DFT results

a hydrogen-like model (on r2SCAN's band mass) predicts that lithium replacing beryllium (Li(Be)) in BeSnAsP (Cc, monoclinic) (remark: a hydrogen-like estimate) has an acceptor ionization energy ΔEA from the valence band edge of 0.03 eV and a min(ET − EV, EC − ET) for the deepest defect level of 0.03 eV.
r2SCAN gives Sr3Rh(CN)3 (P63/m, hexagonal) a magnetization M of 0.00 Bohr magnetons per atom.
the study of adsorption in HSE06+D4 (starting from r2SCAN's structures) predicts that the (100) surface of ZnMnGeO4 (Pnma) (slab: large) has an adsorption energy E_ads of OH calculated using HSE06 with the D4 dispersion correction of 0.32 eV.
r2SCAN gives Mn6GaGe (P-6m2, hexagonal) a formation energy from the elements of -0.13 eV atom⁻¹.
r2SCAN gives columbite CaNb2O6(3 1 0) surface a surface energy per unit area of 1.08 J/m^2.
r2SCAN gives DyZrSb(0 0 1) surface (I4/mmm, tetragonal) a surface energy per unit area of 0.88 J/m^2.
G0W0 with spin-orbit coupling predicts that Al2Te5 (C2/m, monoclinic) has a calculated Eg of 1.54 eV.
r2SCAN gives Pt2As2O (Cm, monoclinic) a volumetric mass density of 10.24 g/cm^3, a cohesion energy of 4.55 eV atom⁻¹ and an electronic DOS g(EF) of 0.343 per eV per atom.
r2SCAN gives Ta6Nb(14-50) surface (R-3, rhombohedral) a workfunction of 4.81 eV.
r2SCAN predicts that K3Mn2O8(0001) surface (R-3m, rhombohedral) has a workfunction of 3.76 eV.
r2SCAN gives BaAg3Cd2(10-10) surface (P6/mmm, hexagonal) a surface energy per unit area of 0.65 J/m^2.
r2SCAN predicts that Ta5W4 (I4/mmm, tetragonal) has a shear modulus μ of 74 GPa and a modulus of elasticity of 202 GPa.